Calculated properties

- Gd-substituted wurtzite AlN (25% cation-site substitution), zero pressure, one Al₃₆Gd₁₂N₄₈ SQS: r²SCAN+rVV10 average Born effective charge of Al perpendicular to the c axis 2.62 e, mean transverse (Born) effective charge Z*_T of Al for displacement and polarization along c 2.71 e, average Born effective charge of Gd perpendicular to the c axis 3.21 e, mean transverse (Born) effective charge Z*_T of Gd for displacement and polarization along c 3.41 e, average Born effective charge of N perpendicular to the c axis -2.77 e, mean transverse (Born) effective charge Z*_T of N for displacement and polarization along c -2.89 e
- amorphous Ga-Zn mixed oxide with a molar Ga-to-Zn ratio of 1:1, O atom (bonded to 1 Ga and 2 Zn; 3.99 Å from the defect) at an O vacancy (charge +2; the missing O was bonded to 2 Ga and 1 Zn; nearest metals Ga at 1.9 Å, Ga at 2.0 Å, Zn at 2.2 Å, Zn at 3.1 Å and Ga at 3.2 Å): HSE06 on r²SCAN geometries (remark: such values missed their lab check; a learned potential made the glass) ¹⁷O QCC (C_Q) -3.85 MHz
- Cu in Fm-3m, interstitial argon (Arᵢ) diffusion, in its equilibrium configuration Ar kicks out a host Cu atom and occupies its site: RPBE + harmonic transition-state theory on rescaled r²SCAN geometries and vibrations (remark: not checked against measurements; the small cell strains the interstitial, raising its energy; the small cell strains the saddle, raising its energy; most of the impurity would be trapped at vacancies, so a measured diffusivity would be lower; reaching this path from the most stable site may cost more) log10 of the diffusion coefficient in m²/s at 100 °C -14.6, log10 of the diffusion coefficient in m²/s at 400 °C -11.4, log10 of the diffusion coefficient in m²/s at 800 °C -9.9, effective activation energy of diffusivity, −k_B d(ln D)/d(1/T), at 400 °C 0.53 eV, log10 of the diffusion pre-exponential factor D_0 (m²/s) at 400 °C -7.4
- C substituting for one Ru atom at a depth of 2.1 Å in Ru(0001), relaxed C position: off-site: RPBE on rescaled rev-vdW-DF2 geometries (remark: the same calculation in rev-vdW-DF2 missed its lab check on pure metals) formation energy of substitutional C at the Ru site with respect to CH₄(g) − 2 H₂(g) and Ru(s) 4.22 eV, E_segr from a like site at 4.2 Å depth to this site (negative if exothermic) -0.42 eV
- clean Rh(111) surface, surface Rh atom (bonded to H and 9 Rh; level with the adsorbate-free surface's top heavy atom; one of 4 alike) beside reacted SiH3 (split into SiH (on Rh) and 2 × H (on Rh)), surface coverage 1.01 nm⁻²: r²SCAN ΔSCF on r²SCAN+rVV10 geometries (remark: its lab check passed, but had no case like this; other products may be lower) Rh 3d5/2 binding energy (referenced to the Fermi level, calibrated to one measured line) 306.82 eV, ΔBE(Rh 3d5/2) vs. the substrate peak -0.40 eV, initial-state contribution to the Rh 3d5/2 core-level shift relative to the substrate peak -0.45 eV, final-state relaxation term in BE(Rh 3d5/2) − BE(substrate Rh 3d5/2) 0.05 eV
- reaction AlH(EtCp)* → AlH* + (EtCp)* on Al/Ir-terminated IrAl(110): rev-vdW-DF2 (remark: this method puts whole depositions too far uphill) reaction energy with each species adsorbed separately 0.06 eV
- the gas-phase ligand exchange SiH(CH3)3 + AlH3 → SiH2(CH3)2 + AlH2(CH3): PW6B95-D3(BJ)//ωB97X-D3(BJ) (remark: not checked against measurements) enthalpy of reaction at 298 K -1.0 kJ/mol
- H–Ba pair (neutral atoms, isolated), zero of energy at infinitely separated atoms, lowest electronic state obtained: scalar-relativistic LDA (remark: not checked against measurements) pair potential V(r) at r = 0.05 Å 10381.5 eV, pair potential V(r) at r = 0.07 Å 6477.7 eV, pair potential V(r) at r = 0.1 Å 3760.2 eV, pair potential V(r) at r = 0.125 Å 2611.5 eV, pair potential V(r) at r = 0.15 Å 1918.8 eV, pair potential V(r) at r = 0.2 Å 1152.0 eV